Compound	System	Theory	Remark	ΔE relative to 0.25 TiO2 (rutile) + 0.75 GeO2 (rutile) [meV per formula unit]
a (101) superlattice of rutile TiO2 and GeO2	1 and 3 cation planes in turn, stress-free	HSE06 on r2SCAN+rVV10 geometries	not checked against measurements	67.1